Computed values

Within DFT-r2SCAN, interstitial C at the Σ7 (321)[-111] symmetric tilt grain boundary in CsCl-type NiAl (GB solute coverage = 1.09 atoms nm⁻²) (remark: not checked against measurements) is found to have a segregation energy at the most favorable site relative to the corresponding bulk NiAl site, negative if segregating of -1.83 eV.